Computed values

| Formula | System | Theory | Remark | (+2/0) charge transition level above the VBM of amorphous Si3N4 [eV] | Trap depth below the conduction band of amorphous Si3N4, +2/0 transition [eV] | (+2/0) charge transition level above the VBM of amorphous SiO2 [eV] | Trap depth below the conduction band of amorphous SiO2, +2/0 transition [eV] |
|---|---|---|---|---|---|---|---|
| O vacancy near the interface, SiO2 on Si3N4 | layer: amorphous SiO2, distance from interface 2: 2.6 Å, bonded atoms: 2 Si | HSE | one site in one model; not converged with the cell's size; this method missed its lab check | 0.71 | 3.74 | 3.05 | 4.42 |